Simulation summary

rev-vdW-DF2 run on NbSiC2 in No. 156 finished: density of electronic states g(E) within roughly 0.4 eV on either side of the Fermi level = 0.254 states/eV per atom